Within LAK on r²SCAN geometries, a Zn atom (neighbours O at 1.91, 2.00, 2.06, 2.16 and 2.34 Å; nearest metal Ga at 2.81 Å; 6.13 Å from the defect) at an O vacancy holding one H (charge 0; as H on metal; the missing O was bonded to 3 Ga; nearest metals Ga at 1.8 Å, Ga at 1.9 Å, Ga at 2.3 Å, Ga at 2.9 Å and Ga at 3.3 Å) in a-GaZnO (Ga:Zn = 5:1) (remark: a learned potential made the glass; this form is never the stable one in HSE06) is found to have a s-orbital spin population in the atom's PAW sphere of 0.008 electrons, an α minus β p-electron population in the atom's PAW sphere of 0.004 electrons and a d spin density integrated over the atom's PAW sphere of 0.002 electrons. Within DD-PBE0, an interstitial O2 in amorphous InGaZnO_x (In:Ga:Zn = 4:2:3) (mean over sites beside voids) (remark: a learned potential made the glass; not checked against measurements, and a related check on crystals missed) is found to have a (−/2−) level's depth below the conduction band minimum of 0.64 eV, a (0/2−) level's depth below the conduction band minimum of 0.91 eV and a (0/−) level's depth below the conduction band minimum of 1.17 eV. the gas-phase dissociative ionization e⁻ + GaCl(NMe2) → Ga(NMe2)⁺ + Cl + 2 e⁻ was studied in PBE0-D3(BJ)//ωB97X-D3(BJ) (remark: not checked against measurements), where its thermochemical threshold Eth(0 K) equals 9.83 eV. The reaction [C5H13O2Si]* + Ru(EtCp)2 → EtCp* + [C5H13O2Si]Ru(EtCp)* (Ru(EtCp)2 = bis(ethylcyclopentadienyl)ruthenium) at a full inhibitor layer of trimethoxy(propyl)silane (bound by Si(nPr)(OMe)3 → SiC5H13O2* + CH2O* + ½ H2; 2.0 per nm²) on Mo(110) (clean surface) (1.54 nm² cell, gas at 10 Pa) was studied in transition-state theory on r²SCAN+rVV10 (remark: not checked against measurements; from a constrained structure, not a true saddle; with estimated vibrations), where its log10 of the pre-exponential factor for the reaction from the adsorbed state in s⁻¹ at 250 °C equals 12.9 and its log10 of the first-order rate constant for reaction of the adsorbed species, in s⁻¹, at 250 °C equals -23.6.